Simulation summary

crystal; space group; system; functional; result
In5Sc3N8; Cmm2; -1.5% biaxial strain in the (010) plane; PBEsol; "d_max from N to its first coordination shell 2.164 Å; relative change in the (010) interplanar spacing 1.407 %"
monoclinic InGaAl6N8; Pm; uniaxially strained by -1.2% along [010]; PBEsol; "d_max from N to its first coordination shell 2.134 Å; mean transverse strain ε_trans 0.298 %"
V6CN5; P2/m; +2% biaxial strain in the (001) plane; r2SCAN; "d_max from N to its first coordination shell 2.141 Å; relative change in the (001) interplanar spacing -1.567 %"
monoclinic GaB3N3As; Cm; at a pressure of 2 GPa; rev-vdW-DF2; "d_max from N to its first coordination shell 1.579 Å; volume strain εV -4.578 %"
orthorhombic Nb2Ti2CN3; Cmmm; uniaxially strained by -1.5% along [001]; PBEsol; "d_max from N to its first coordination shell 2.233 Å; mean transverse strain ε_trans 0.460 %"
orthorhombic Ti2N2O; Cmc2_1; -; PBE; d_max from N to its first coordination shell 1.930 Å
NbCrN2; Pmm2; +1.2% uniaxial strain along [001]; PBEsol; "d_max from N to its first coordination shell 2.166 Å; mean transverse strain ε_trans -0.233 %"
TaNb4N5; Amm2; +0.75% biaxial strain in the (001) plane; r2SCAN; "d_max from N to its first coordination shell 2.252 Å; relative change in the (001) interplanar spacing -0.421 %"
monoclinic TiMo3N4; P2/m; (100)-plane biaxial strain: -1.6%; r2SCAN; "d_max from N to its first coordination shell 2.187 Å; relative change in the (100) interplanar spacing 1.243 %"
Zr2TaNb2N5; Imm2; +3% uniaxial strain along [100]; r2SCAN; "d_max from N to its first coordination shell 2.314 Å; mean transverse strain ε_trans -0.958 %"
orthorhombic Ti5CN4; Immm; uniaxially strained by -0.8% along [001]; PBE; "d_max from N to its first coordination shell 2.148 Å; mean transverse strain ε_trans 0.178 %"
orthorhombic Hf2ZrNbN4; Cmmm; -; r2SCAN; d_max from N to its first coordination shell 2.266 Å
orthorhombic Mn2Co2N; Cmmm; -; PBE; d_max from N to its first coordination shell 1.965 Å
SnMgGe2N4; Cm; +1.2% biaxial strain in the (001) plane; PBEsol; "d_max from N to its first coordination shell 2.064 Å; relative change in the (001) interplanar spacing -0.708 %"
monoclinic ordered Ge2.5Si0.5N4; Pm; (001)-plane biaxial strain: -2.4%; PBEsol; "d_max from N to its first coordination shell 1.860 Å; relative change in the (001) interplanar spacing 1.944 %"
CsReN2F2; C2/c; +2% uniaxial strain along [100]; PBEsol; "d_max from N to its first coordination shell 1.744 Å; mean transverse strain ε_trans -0.381 %"